First-principles data

At the r2SCAN on r2SCAN+rVV10 geometries level, the reaction Si-O + H2O → Si-OH + H-O of one molecule with one Si-O bond in a-La2Si2O7 (one representative site: d(Si–O) = 1.6 Å, attacked Si neighbors 4 O, leaving O neighbors 1 Si + 2 La, ∠Si–O–X = 124°, 134° from this bond) (remark: not checked against measurements; a learned potential made the glass; other bonds change too; the search is unsure in glasses with a metal) shows an energy of the molecule beside the bond before it reacts (relative to the free gas and the empty glass) of -0.42 eV.

At the rev-vdW-DF2 on r2SCAN+rVV10 geometries level, the reaction Si-H + NH3 → Si-NH2 + H2 of one molecule with one Si-H bond in hydrogenated amorphous silicon nitride (SiN:H) with 20% H (modelled as Si44N62H26) (at one 1.46 Å bond picked as typical, with the attacked Si bonded to 1 H and 3 N, and the leaving H to 1 Si) (remark: not checked against measurements; the glass is a bond-switching model) shows an energy of the molecule beside the bond before it reacts (relative to the free gas and the empty glass) of -0.73 eV.

According to r2SCAN on r2SCAN+rVV10 geometries, the reaction Si-N + NH3 → Si-NH2 + H-N of one molecule with one Si-N bond in a-Si2N2O (one bond of length 1.87 Å, chosen for low product energy, between the attacked Si (bound to 1 O and 3 N) and the departing N (bound to 3 Si, at 89° and 153° to the bond)) (remark: not checked against measurements; a learned potential made the glass) has an energy of the molecule beside the bond before it reacts (relative to the free gas and the empty glass) of -0.19 eV.

At the PBE0-D3(BJ) on r2SCAN+rVV10 geometries level, the reaction Si-O + NH3 → Si-NH2 + H-O of one molecule with one Si-O bond in organosilica glass (SiCOH) with Si:CH3 = 3:2 (model composition Si27C18O45H54) (one bond selected for low ETS, r = 1.63 Å, CN(attacked Si) = 4 O, CN(leaving O) = 2 Si, θ(Si–O–Si) = 126°) (remark: not checked against measurements; the glass is a bond-switching model) shows an energy of the molecule beside the bond before it reacts (relative to the free gas and the empty glass) of -0.38 eV.

At the PBE0-D3(BJ) on r2SCAN+rVV10 geometries level, the reaction Si-Si + H2 → Si-H + H-Si of one molecule with one Si-Si bond in a-SiC:H with 42 at.% H (modeled as Si40C44H60) (at one 2.4 Å bond picked as typical, with the attacked Si bonded to 3 C and 1 Si, and the leaving Si to 1 H, 1 C and 2 Si at angles of 106°, 107° and 115° to the bond) (remark: not checked against measurements; the glass is a bond-switching model) shows an energy of the molecule beside the bond before it reacts (relative to the free gas and the empty glass) of -0.14 eV.

At the r2SCAN+rVV10 level, the reaction Si-CH3 + H2O → Si-OH + CH4 of one molecule with one Si-CH3 bond in organosilicate glass (SiCOH) with one methyl group to three Si (modelled as Si30C10O55H30) (at one 1.83 Å bond picked for a low transition state, with the attacked Si bonded to 3 O and 1 C, and the leaving C to 3 H and 1 Si at angles of 109°, 111° and 113° to the bond) (remark: not checked against measurements; the glass is a bond-switching model) shows an energy of the molecule beside the bond before it reacts (relative to the free gas and the empty glass) of -0.37 eV.

At the PBE0-D3(BJ) on r2SCAN+rVV10 geometries level, the reaction Si-O + HF → Si-F + H-O of one molecule with one Si-O bond in a-SiO_x with x = 1.75 (simulation cell: Si40O70) (one site chosen for a low TS energy: bond length 1.65 Å, Si under attack bound to 3 O and 1 Si, departing O bound to 2 Si, ∠Si–O–Si = 135°) (remark: not checked against measurements; the glass is a bond-switching model) shows an energy of the molecule beside the bond before it reacts (relative to the free gas and the empty glass) of -0.38 eV.

At the rev-vdW-DF2 on r2SCAN+rVV10 geometries level, the reaction Ge-S + H2O → Ge-OH + H-S of one molecule with one Ge-S bond in a-GeS2 (one site selected for a low-lying transition state and product, d(Ge–S) = 2.14 Å, ∠Ge–S–Ge = 100°, attacked Ge with 3 S neighbors, leaving S with 2 Ge) (remark: not checked against measurements; a learned potential made the glass) shows an energy of the molecule beside the bond before it reacts (relative to the free gas and the empty glass) of -1.22 eV.

At the PBE0-D3(BJ) on r2SCAN+rVV10 geometries level, the reaction Si-O + H2 → Si-H + H-O of one molecule with one Si-O bond in Si22C22O33H66 model of organosilicate glass (SiCOH) with a methyl-to-silicon ratio of 1 (for one 1.64 Å Si–O bond selected for low transition-state energy, attacked Si coordinated by 2 O and 2 C, leaving O by 2 Si, Si–O–Si angle 137°) (remark: not checked against measurements; the glass is a bond-switching model) shows an energy of the molecule beside the bond before it reacts (relative to the free gas and the empty glass) of -0.02 eV.

At the rev-vdW-DF2 on r2SCAN+rVV10 geometries level, the reaction Ge-O + HF → Ge-F + H-O of one molecule with one Ge-O bond in a-GeO2 (at one 1.76 Å bond picked as typical, with the attacked Ge bonded to O at 1.75, O at 1.76, O at 1.77 and O at 1.77 Å, and the leaving O to 2 Ge at an angle of 126° to the bond) (remark: not checked against measurements; a learned potential made the glass) shows an energy of the molecule beside the bond before it reacts (relative to the free gas and the empty glass) of -0.51 eV.

According to rev-vdW-DF2 on r2SCAN+rVV10 geometries, the reaction P=O + NH3 → P(NH2)-OH of one molecule with one P=O bond in Si32P4O74 model of phosphosilicate glass with one phosphorus atom per eight silicon atoms (at one 1.45 Å bond picked as typical, with the attacked P bonded to 4 O, and the double bond's O to 1 P) (remark: not checked against measurements; the glass is a bond-switching model) has an energy of the molecule beside the bond before it reacts (relative to the free gas and the empty glass) of -0.37 eV.

At the PBE0-D3(BJ) on r2SCAN+rVV10 geometries level, the reaction Si-CH3 + HBr → Si-Br + CH4 of one molecule with one Si-CH3 bond in hydrogenated amorphous SiCN with 39 atomic percent hydrogen (simulated as Si36N22C28H54) (a single typical 1.86 Å bond between the attacked Si (bound to 2 N, 2 C) and the leaving C (bound to 3 H, 1 Si, angles to the bond 110°, 110°, 113°)) (remark: not checked against measurements; the glass is a bond-switching model) shows an energy of the molecule beside the bond before it reacts (relative to the free gas and the empty glass) of -0.22 eV.